Task: estimate the PBEsol on r2SCAN geometries result for one impact of a neutral 25 eV H atom on H-terminated Si(100)-(2×1) (one H per dimer atom) (incident along the normal, aimed at a point 0.1 Å from the highest Si atom, on a line that passes 0.58 Å from H 1.4 Å above the top and 0.10 Å from Si at the top, slab at 0 K, at the moment of the greatest force on the projectile) (remark: not checked against measurements; the pseudopotentials make the closest collision's repulsion too low; one trajectory, not a mean).
Answer: potential energy (relative to the slab at rest and the projectile far away) 20.45 eV